{"compound": "InGaAlN3(11-20) slab", "space_group": "P3m1, No. 156", "system": "d_slab = 8.2 Å", "method": "HSE06@PBE", "theoretical energy band gap [eV]": 1.9}
{"compound": "Rh2Al9", "space_group": "P21/c", "system": "(001) surface, 8.6 Å film", "method": "GGA-PBEsol", "electron work function [eV]": 4.4}
{"compound": "NbMoSe4", "system": "gallium incorporated on the niobium sublattice (GaNb) in a sheet, x_Ga = 16.7%", "method": "GGA-PBEsol", "geometric thickness (center to center of the outermost atoms) [angstrom]": 3.418, "⟨d⟩ from the doped site to its 6 NNs [angstrom]": 2.609, "relative variation of the area per atom [%]": -0.343}
{"compound": "MnFeGa2F10", "space_group": "C2/m", "method": "r2SCAN+rVV10", "net magnetization [Bohr magnetons per atom]": 0.6}
{"compound": "InAlN2", "space_group": "P3m1, No. 156", "system": "neutral nitrogen vacancy (VN) (next to 1 Al and 3 In), cell size N_atoms = 36", "method": "LAK", "remark": "doubtful", "net spin magnetization integrated over the cell [μ_B]": 0.481, "largest on-site spin moment [μ_B]": 0.050}
{"compound": "Al3P2As", "space_group": "Pmn21", "system": "(100) surface, 7.9 Å film", "method": "GGA-PBE", "mean distance to the closest neighbouring atom [angstrom]": 2.367, "extent of the slab's atomic coordinates along the surface normal [angstrom]": 6.582, "minimum nearest-neighbour distance [angstrom]": 2.337}
{"compound": "GaAlN2", "space_group": "P3m1", "system": "Pb substituting for Al (site 2 of 2), 1 in 8", "method": "GGA-PBEsol", "ΔE_sub [eV]": 6.4}
{"compound": "TaTiCN", "space_group": "P4/mmm, No. 123", "system": "hafnium incorporated on the titanium sublattice (HfTi), 1-in-8 replacement", "method": "r²SCAN", "electronic DOS in a window of about ±0.4 eV centered on the Fermi energy [states/eV per atom]": 0.336}